crystal; case; theory; TS distance between the Sb and Ge atoms that become bonded [angstrom]; TS distance between the C and Ge atoms that become bonded [angstrom]; TS bond length of the Sb–C bond that is cleaved [angstrom]; lower bound on ν_imag at the transition state [cm⁻¹]
H-covered Ge(110) surface, apart from the reacting sites; reaction Sb(CH3)3(g) → Sb(CH3)2* + CH3* (dissociative adsorption) at two bonded surface atoms (bare Ge and bare Ge), cell cross-section 1.36 nm² parallel to the surface; r2SCAN+rVV10; 3.12; 2.19; 2.58; 153